Computed values

Within HSE06 at r²SCAN's lattice, Si on La's site next to a vacancy of O in hexagonal La2O3 [P-3m1] (charge +1, at a 4-fold site of O, C1 but nearly Cs symmetry) is found to have an average Si–O bond length over 3 bonds to the defect Si of 1.714 Å. Within RPBE at r²SCAN's lattice, Mg on Hf's site next to Si on Hf's site in HfO2 [Pca21] (charge -3, C1 symmetry) is found to have an average Si–O bond length over 3 bonds to the defect Si of 1.703 Å.